According to DFT (PBEsol), the Σ = 5 (310) symmetric tilt boundary about [001] in fcc copper decorated with substitutional phosphorus (1 P atom per 0.20 nm² of GB, loaded normal to the GB at 0 K, lateral dimensions fixed, 40-site bicrystal, minimum width 3.6 Å, GB spacing 12 Å, strain relative to the clean bicrystal length, tension positive) has a normal stress (at 12% strain) of 10.8 GPa, a normal stress (at 15% strain) of 9.8 GPa and a normal stress (at 18% strain) of 10.1 GPa.